Mg2GeO4 (space group Fd-3m), +3% uniaxial strain along [001] by BLYP -> lowest optical phonon frequency at Γ (imaginary shown as negative) 178.9 1/cm
Al (space group Cmcm) by MS-PBEl -> density of states within about 0.2 eV of the Fermi energy 0.379 states/eV per atom, mean Fermi speed 13.03 10⁵ m/s
BeCdSe$_{2}$ (space group Pna2$_{1}$) by MACE-MPA-0 (machine-learned potential) -> Debye temperature Θ$_{D}$ from the average sound velocity 266.9 K
In4AsSb3 (space group Pmm2), +2% biaxial strain in the (001) plane by vdW-DF2 -> lowest optical phonon frequency at Γ (imaginary shown as negative) 35.92 1/cm
TiRh2Al3 (space group P4/mmm), +0.75% biaxial strain in the (001) plane by HISS (remark: without LO-TO splitting) -> highest phonon wavenumber at q = 0 (without LO–TO splitting) 408 1/cm
PtAu (space group P4/nmm), 2 + 2 superlattice by PET-MAD-S 1.6 (machine-learned potential) -> average volume per atom 16.5 Å³ per atom
Ge$_{2}$O$_{3}$ (space group P2$_{1}$/c) by DFT (PBEsol) -> hole effective mass m$_{h}$* harmonically averaged over directions 1.956 m_0, G$_{VRH}$ 73.75 GPa, Hill Young's modulus E$_{H}$ 185.4 GPa, ν$_{VRH}$ 0.257, longitudinal wave speed c$_{L}$ in a polycrystal 6.186 km s⁻¹
GaAl6Sb7 (space group R3m) by DFT-LDA -> CBM effective mass 0.09 m_0
WC-type HfS by HSE06 hybrid DFT (remark: doubtful: it includes the strain energy of another functional's geometry) -> formation energy -1.68 eV atom⁻¹
CsRbLi$_{2}$Se$_{2}$ (space group P4mm) by AM05 -> average volume per atom 28.0 Å³ per atom
IrAl$_{5}$ (space group I4/mcm) by r2SCAN meta-GGA -> theoretical density 5.456 g/cc, average nearest-neighbor distance 2.564 Å, a 6.420 Å, c 9.661 Å, ⟨d$_{NN}$⟩ (Ir site, 10-fold coordination) 2.593 Å
LaCu$_{2}$Ga$_{3}$ (space group P6/mmm) by r2SCAN meta-GGA -> a 5.401 Å, c 4.103 Å, theoretical density 7.614 g/cc, average nearest-neighbor distance 2.667 Å, minimum first-shell distance around Cu 2.577 Å, longest Cu–neighbour distance in the first coordination sphere 2.577 Å